| Compound | Symmetry | System | Theory | Electron band mass [m0] | expt. |
|---|---|---|---|---|---|
| ordered In<sub>0.5</sub>Al<sub>0.5</sub>P | P3m1 | - | PBEsol | 0.35 | - |
| ferroelectric NaNO<sub>2</sub> | - | +1% equibiaxial strain in (010) | LDA | 2.60 | - |
| rutile SnO2 | P42/mnm | -1.5% biaxial strain in the (001) plane | AM05 | 0.19 | unstrained SnO2 (P42/mnm): electron mass 0.3 m_e (density-of-states) |
| PbSb<sub>2</sub>O<sub>6</sub> | P-31m | - | LDA | 0.40 | - |
| antifluorite Rb<sub>2</sub>Se | - | -1.5% equibiaxial strain in (001) | LDA | 0.30 | - |
| 2H-AgGaO<sub>2</sub> | - | - | PBEsol | 0.33 | - |
| CdInGaTe<sub>4</sub> | I-4 | - | RPBE | 0.11 | - |
| BaCO<sub>3</sub> | R3m | +4.5% uniaxial deformation along [0001] | PBE+D3(BJ) | 0.85 | - |